Simulation summary

PBEsol with spin–orbit coupling gives TaB2 (I41/amd) a maximum phonon energy of 98 meV. HSE06 with spin–orbit coupling predicts that holes in tetragonal inverse spinel Zn2GeO4 has a highest power factor normalised by the relaxation time at 300 K of 27 ×10¹⁰ W/(m K² s), a highest power factor normalised by the relaxation time at 600 K of 47 ×10¹⁰ W/(m K² s) and a highest power factor normalised by the relaxation time at 900 K of 50 ×10¹⁰ W/(m K² s). r²SCAN gives BeZnS2 (Pmn21) a vibrational frequency with the highest IR intensity of 476 cm⁻¹, an integrated molar absorption coefficient of the strongest IR band of 483 km/mol, a ΣI_IR of 1802 km/mol and a highest infrared-active longitudinal optical mode frequency of 610 cm⁻¹. r2SCAN+U and HSE06 predicts that Sm2CoS2O14Te2 (P-1) has a vibrational frequency with the highest IR intensity of 1165 cm⁻¹, an integrated molar absorption coefficient of the strongest IR band of 2292 km/mol, a ΣI_IR of 14328 km/mol and a highest infrared-active longitudinal optical mode frequency of 1228 cm⁻¹. HSE predicts that SrTiB2O6 (R-3) has an ε∞ of 3.47, a refractive index (RI) of 1.86, a birefringence of 0.196, a normal-incidence reflectivity from ε∞ of 0.091 and an electronic polarizability volume of 12.1 Å³ per formula unit. r2SCAN+rVV10 gives Ca4Se3S (P2/c) (at 600 K) an upper cut-off frequency enclosing 50% of the integrated spectral thermal conductivity κ(ω) for 100 nm grains of 79 cm⁻¹ and an upper cut-off frequency enclosing 90% of the integrated spectral thermal conductivity κ(ω) for 100 nm grains of 136 cm⁻¹. r2SCAN with spin–orbit coupling predicts that holes in NaCdVO4 (Cmcm) has an absolute Seebeck coefficient S(T = 300 K) at doping level N = 1e+18 cm⁻³ of 569 μV K⁻¹, an absolute Seebeck coefficient S(T = 300 K) at doping level N = 1e+19 cm⁻³ of 373 μV K⁻¹, an absolute Seebeck coefficient S(T = 300 K) at doping level N = 1e+20 cm⁻³ of 194 μV K⁻¹ and an absolute Seebeck coefficient S(T = 300 K) at doping level N = 1e+21 cm⁻³ of 113 μV K⁻¹. r2SCAN with spin–orbit coupling predicts that holes in Ba2ZnN2 (I4/mmm) (remark: The undoped crystal's own electrons and holes change the coefficient by 10 μV/K or more up to 10¹⁸ per cm³ at 600 K and up to 10¹⁹ at 900 K, and the second set's often at heavier doping and lower temperature too. Those values, of which some even have their sign reversed, hang on the gap, and on giving electrons and holes the same relaxation time. r2SCAN usually makes a gap too narrow. HSE06 gives these bands a gap of 1.21 eV) has an absolute Seebeck coefficient S(T = 900 K) at doping level N = 1e+18 cm⁻³ of -65 μV K⁻¹, an absolute Seebeck coefficient S(T = 900 K) at doping level N = 1e+19 cm⁻³ of 353 μV K⁻¹, an absolute Seebeck coefficient S(T = 900 K) at doping level N = 1e+20 cm⁻³ of 395 μV K⁻¹ and an absolute Seebeck coefficient S(T = 900 K) at doping level N = 1e+21 cm⁻³ of 215 μV K⁻¹. HSE06 with spin–orbit coupling gives In2Zn2S5 (P63mc) a σaa/τ at zero doping and T = 600 K of 0.0013 ×10¹⁸ per Ω m s and a σaa/τ at zero doping and T = 900 K of 0.033 ×10¹⁸ per Ω m s. HSE06 with spin–orbit coupling gives holes in X2-Lu2SiO5 (C2/c) an absolute Seebeck coefficient S(T = 300 K) at doping level N = 1e+18 cm⁻³ of 734 μV K⁻¹, an absolute Seebeck coefficient S(T = 300 K) at doping level N = 1e+19 cm⁻³ of 535 μV K⁻¹, an absolute Seebeck coefficient S(T = 300 K) at doping level N = 1e+20 cm⁻³ of 336 μV K⁻¹ and an absolute Seebeck coefficient S(T = 300 K) at doping level N = 1e+21 cm⁻³ of 132 μV K⁻¹. r²SCAN predicts that ZnCaF4 (I41/a) has a Δa/a0 in percent at a ΔV/V0 of 1% of 0.30 and a Δc/c (%) per 1% ΔV/V of 0.40. r2SCAN+rVV10 and r2SCAN predicts that SrCaTeSe (R3m) (remark: signs depend on the cell's orientation) has an e15 of 0.05 C m⁻², an e22 of -0.06 C m⁻², an e31 of 0.05 C m⁻² and an e33 of 0.00 C m⁻². r2SCAN with spin–orbit coupling gives holes in BaTe2 (Pnma) (remark: The undoped crystal's own electrons and holes change the coefficient by 10 μV/K or more up to 10¹⁸ per cm³ at 600 K and up to 10¹⁹ at 900 K, and the second set's often at heavier doping and lower temperature too. Those values, of which some even have their sign reversed, hang on the gap, and on giving electrons and holes the same relaxation time. r2SCAN usually makes a gap too narrow. HSE06 gives these bands a gap of 0.76 eV) an absolute Seebeck coefficient S(T = 600 K) at doping level N = 1e+18 cm⁻³ of 296 μV K⁻¹, an absolute Seebeck coefficient S(T = 600 K) at doping level N = 1e+19 cm⁻³ of 441 μV K⁻¹, an absolute Seebeck coefficient S(T = 600 K) at doping level N = 1e+20 cm⁻³ of 253 μV K⁻¹ and an absolute Seebeck coefficient S(T = 600 K) at doping level N = 1e+21 cm⁻³ of 79 μV K⁻¹. r2SCAN+rVV10 predicts that SrBaSiS4 (P21/m) (temp. 300 K) has a single-grain lattice thermal conductivity κl (a axis, 100 nm grain) of 0.49 W/m-K, a b-axis lattice thermal conductivity of a single 100 nm grain of 0.68 W/m-K and a grain-interior phonon thermal conductivity parallel to c at 100 nm grain size of 0.63 W/m-K. r²SCAN gives AlN (Fm-3m) a 1D u_rms(Al) at 298 K of 0.053 Å and a 1D u_rms(N) at 298 K of 0.053 Å. r²SCAN predicts that In4CdP4Se (R3m) has a NLO coefficient d_powder of 66.2 pm/V, a maximum second-order NLO coefficient d for co-polarized fundamental and SH waves of 90.9 pm/V and a Miller δ of 0.124 pm/V.